First-principles data

Compound	Symmetry	System	Theory	Remark	Result
pristine NiSi(010) in the Pnma setting with b as the smallest lattice parameter	-	C atom (bonded to H and 2 C, and to Si of the surface) of intact adsorbed CoCp(CO)2, θ = 0.89 nm⁻²	r²SCAN ΔSCF on r²SCAN+rVV10 geometries	its lab check passed, but had no case like this; the thin slab distorts; the surface is metastable, as it has a lower form; partly dissociated, with a bond stretched by over 18%; a bond of the surface opens	C 1s core-level binding energy relative to EF (calibrated against one experimental peak) 284.19 eV
layer of adsorbed NO on silicon-terminated CoSi2 (111)	-	surface cell area 1.12 nm²	rev-vdW-DF2	the surface itself rearranges	surface work function at 9.9 adsorbates/nm² 6.01 eV; Bader net charge per adsorbed species (mean) at 9.9/nm² -1.75 e; surface work function at 10.8 adsorbates/nm² 6.06 eV; Bader net charge per adsorbed species (mean) at 10.8/nm² -1.93 e; surface work function at 11.7 adsorbates/nm² 6.17 eV; Bader net charge per adsorbed species (mean) at 11.7/nm² -1.51 e
hydroxylated m-ZrO2(-111), bridging OH coverage 4.5 nm⁻²	-	reaction O-H* + Ru(EtCp)(NC4H4) → O-Ru(NC4H4)* + EtCpH (Ru(EtCp)(NC4H4) = (ethylcyclopentadienyl)(pyrrolyl)ruthenium), 1.33 nm² surface unit cell, gas-phase pressure of 10 Pa	transition-state theory on HSE06-D3(BJ)//r²SCAN+rVV10	r2SCAN+rVV10 missed its lab check on sticking probabilities; a higher saddle may lie on the way; with estimated vibrations	log10 of the first-order rate constant for reaction of the adsorbed species, in s⁻¹, at 250 °C -6.4
wurtzite Al0.67Sc0.33N doped with 16.7% B on the cation sites	-	(0001) thin film under +2% biaxial strain, one quasirandom Al24Sc16B8N48 supercell	r²SCAN+rVV10	-	(Z*11 + Z*22)/2 of Al, mean, with axis 3 along c 2.66 e; average Born effective charge of Al along the c axis 2.82 e; (Z*11 + Z*22)/2 of Sc, mean, with axis 3 along c 3.17 e; average Born effective charge of Sc along the c axis 3.49 e; (Z*11 + Z*22)/2 of B, mean, with axis 3 along c 2.45 e; average Born effective charge of B along the c axis 2.31 e
Sn(NMe2)4 adsorbed on fluorinated monoclinic HfO2(001), with 7.6 bridging F per nm²	-	coverage 0.95 per nm², intact	r²SCAN+rVV10	one of several forms of this termination; the surface is metastable, as it has a lower form	sum of the net atomic Bader charges over the adsorbate 0.20 e; vacuum-level change caused by the adsorbate -0.91 eV
B2 CaPd	-	crystal structure from r2SCAN	r²SCAN + Boltzmann transport with a constant relaxation time	this method missed its lab check on Hall coefficients for a constant mean free path	normal Hall coefficient at 295 K (low field, negative for n-type conduction) -4.03 ×10⁻¹⁰ m³/C
gas-phase reaction Si(CF3)F⁻ → Si(CF3)⁻ + F	-	-	ωB97M-V//ωB97X-D3(BJ)	not checked against measurements	ΔE_diss(0 K) 5.85 eV
Mn(C6H5N3)(H2O)5²⁺ (aq)	-	octahedral, sextet, ligand bound by 1 ring N, protonated at ring N; ligand, in any protonation state: benzotriazole	ωB97M-V/SMD//B3LYP-D4 with no outer waters	-	Mn–N(ring) WBI 0.19; lowest Mn–H2O bond order (Wiberg) 0.14; largest Mn–water Wiberg bond order 0.15
aqueous-phase scission of the gallium–phosphorus bond in Ga(OH)2(H2O)-PH2 (a molecular model for GaP) by the HF2⁻ ion	-	extra explicit waters: 3, etchant: 1 M, path: new group binds to the metal first	ωB97M-V/C-PCM//B3LYP-D4	this method missed its lab check; in ωB97M-V/SMD it lies below a neighboring minimum, so is no barrier from that side; includes the metal's uptake of water; the metal may hold too few waters	Gibbs energy ΔG of the Ga–P bond-breaking transition state TS3 at 25 °C referenced to infinitely separated reactants -16.5 kJ mol⁻¹
additional N atom in a-TiSi	-	in one cell, at the highest saddle of the easiest endless path, with nearby atoms Si 1.81, Si 1.89, Ti 2.03, Ti 2.07, Ti 2.24 Å away, without zero-point energy	r²SCAN	not checked against measurements; for H in metallic glasses such barriers are mostly above the measured ones; a learned potential made the glass	per-atom permeation barrier relative to gaseous N2 0.21 eV; diffusion barrier 2.59 eV
TaSi2	P6222	interstitial Si (Si_i)	r²SCAN	not checked against measurements	pressure derivative of the migration enthalpy, ∂Hm/∂p, for jumps within the basal plane -1.8 Å3; in-plane attempt frequency ν* (Vineyard), basal plane 30 THz; absolute value of the imaginary vibrational frequency at the transition state for diffusion within the basal plane 1.2 THz
Ti-terminated C49 TiSi2(010) / 8 O atoms per nm² / Si2-terminated C49 TiSi2(010) junction	-	lower layer first, close-packed rows parallel	PBEsol + Landauer transport	the same calculation in r2SCAN missed its lab check on sharp joins of pure metals; an idealized interface; may not be converged; a lower structure may exist	areal resistance 11.4 fΩ m²; mean electron reflection probability 71.8 %; Landauer conductance divided by cross-sectional area 0.06287 ×10¹⁵ S/m²
thermal ALD of TiAl on Al-terminated γ-TiAl(110) from TiBr4, then Al(CH3)3	-	doses: 10 Pa for 2 s then 100 Pa for 10 s, with 5 s purges	a mean-field microkinetic model on r²SCAN+rVV10//rev-vdW-DF2 (worse than guessing on published processes)	this model missed its lab check; saturation is unsure, as dense layers rebuild the surface; the slab's lower magnetic state isn't used; no growth of TiAl, with solid C favoured; that may be false, as this functional puts deposition too far uphill; the co-reactant alone keeps depositing its own metal	net areal density of Al atoms added per cycle at 400 °C 0.52 atoms/nm²; net areal density of Ti atoms added per cycle at 400 °C 0.00 atoms/nm²
amorphous mixed oxide of indium, gallium and zinc in the atomic proportions 1:4:1	-	O atom (bonded to 3 Ga; 2.76 Å from the defect) at interstitial H (charge -1; as H on metal; nearest metals Ga at 1.6 Å, Ga at 2.5 Å, In at 2.7 Å, Ga at 2.9 Å and Ga at 3.4 Å)	LAK on r²SCAN geometries	such values missed their lab check; a learned potential made the glass; usually not the lowest form at this charge	C_Q(¹⁷O) 4.55 MHz
amorphous mixed oxide of indium, gallium and zinc in the atomic proportions 1:3:2	-	O atom (neighbours Ga at 1.86 Å (which has 3 O), Ga at 1.88 Å (4 O), In at 2.23 Å (5 O); 3.09 Å from the defect) at an O vacancy (charge +1; the missing O was bonded to 1 In, 1 Ga and 1 Zn; nearest metals Ga at 1.7 Å, Zn at 2.0 Å, In at 2.5 Å, Ga at 3.1 Å and In at 3.4 Å)	r²SCAN	a learned potential made the glass; this form is never the stable one in HSE06	s-channel spin population in the atom's projector augmented-wave sphere 0.006 electrons; p contribution to the atom's net spin in its projector augmented-wave (PAW) sphere 0.073 electrons
reaction Mo((CH3)3CN)2(N(CH3)2)2(g) + 4 Si2Cl6(g) → MoSi2(s) + 6 SiCl4(g) + 2 CH3C(CH2)CH3(g) + 4 HCN(g) + 5 H2(g)	-	-	ωB97M(2) with measured sublimation enthalpies and rev-vdW-DF2's formation energy of the solid	the same calculation in ωB97M-V missed its lab check	ΔH(298 K) of reaction 4.17 eV